1. NbWS2Se2 in P3m1, trigonal, neutral tungsten interstitial (W(i)), 48-atom cell, chemical potentials of the pure elements: DFT-LDA (remark: doubtful: it includes the strain energy of another functional's geometry) ΔEf 4.7 eV
2. Ba2SrNBi in P4/mmm, tetragonal, neutral antisite strontium on the barium sublattice (Sr(Ba)), 30-atom cell, chemical potentials of the pure elements: HSE06 hybrid DFT (remark: doubtful: it includes the strain energy of another functional's geometry) ΔEf -0.1 eV
3. silver antimony telluride in P-3m1, trigonal, neutral antisite tellurium on the silver sublattice (Te(Ag)) (site 1 of 2), 36-atom cell, chemical potentials of the pure elements: DFT (PBEsol) ΔEf -0.1 eV
4. Rh5NiIn6 in P2/m, monoclinic, neutral antisite nickel on the indium sublattice (Ni(In)) (next to 6 In, 2 Ni and 6 Rh), 24-atom cell, chemical potentials of the pure elements: optB88-vdW (remark: doubtful: it includes the strain energy of another functional's geometry) ΔEf 0.7 eV
5. Ba2Bi in I4/mmm, neutral Bi vacancy, 30-atom cell, Bi-rich: rev-vdW-DF2 (remark: doubtful: it includes the strain energy of another functional's geometry) ΔEf 3.3 eV
6. Rh3In4 in R-3m, rhombohedral, neutral vacant indium site (Va(In)) (7-fold site), 28-atom supercell, Rh-rich conditions: PET-OMat-S (machine-learned potential) ΔEf 1.6 eV
7. Cs2Ga3 in Fmmm, orthorhombic, neutral fluorine interstitial (F(i)), 30-atom supercell, Cs-rich conditions: SevenNet-0 (machine-learned potential) ΔEf -4.2 eV
8. RuNi3Si8 in Fmmm, orthorhombic, neutral nickel interstitial (Ni(i)), 24-atom cell, chemical potentials of the pure elements: DFT (PBEsol) ΔEf 0.0 eV
9. ferroelectric RbH2PO4 in Fdd2, neutral Rb vacancy, 32-atom cell, from the pure elements: MACE-MPA-0 (machine-learned potential) ΔEf 3.9 eV
10. Y8GaAl2 in P-1, neutral Y vacancy (next to 3 Al, 1 Ga and 7 Y), 33-atom cell, from the pure elements: PET-OMAD-S (machine-learned potential) ΔEf 1.4 eV
11. In2GaAs3 in P21, neutral As interstitial, 24-atom cell, from the pure elements: DFT (PBEsol) (remark: doubtful) ΔEf 2.1 eV
12. GaAlP2 in C2, neutral P-on-Ga antisite (site 1 of 4), 32-atom cell, from the pure elements: HSE06 hybrid DFT (remark: doubtful: it includes the strain energy of another functional's geometry) ΔEf 3.3 eV